Simulation summary

* amorphous-phase InGaZnO4, reaction In-O + H2S → In-SH + H-O of one molecule with one In-O bond, at one 2.12 Å bond picked as typical, with the attacked In bonded to 5 O, and the leaving O to 4 In at angles of 90°, 99° and 117° to the bond, before the molecule comes: r2SCAN+rVV10 (remark: a learned potential made the glass) Bader charge of the attacked In 1.87 e, Bader charge of the leaving O -1.26 e
* amorphous In2O3, reaction In-O + NH3 → In-NH2 + H-O of one molecule with one In-O bond, at one 2.16 Å bond picked as typical, with the attacked In bonded to 6 O, and the leaving O to 4 In at angles of 100°, 110° and 127° to the bond, with the molecule beside it, before it reacts: r2SCAN+rVV10 (remark: a learned potential made the glass; other bonds change too) Bader charge of the attacked In 1.92 e, Bader charge of the leaving O -1.27 e, Bader charge of the molecule's N -1.36 e, Bader charge of the transferred H 0.44 e